We ran rSCAN on Ti3ZrC2As2 (P3m1) and found that its electronic density of states near the Fermi level (within about 0.2 eV) is 0.639 states/eV per atom. When HfTi2C2 (R-3m) is calculated with r²SCAN, the electronic density of states near the Fermi level (within about 0.2 eV) is 0.571 states/eV per atom, the unscreened plasma energy averaged over polarisation directions is 3.292 eV, the basal-plane Drude plasma energy ħω_p is 3.508 eV, the ħω_p,c is 2.809 eV, the orientationally averaged ρλ figure of merit is 16.52 10⁻¹⁶ Ω m² and the resistivity–mean free path product in the basal plane is 14.77 10⁻¹⁶ Ω m².